DFT results

Within HSE06, neutral vanadium on the zinc site in V2ZnN (space group R-3m) (28 atoms per supercell, pure elements as reference) (remark: doubtful: it includes the strain energy of another functional's geometry) is found to have a formation energy of -0.5 eV.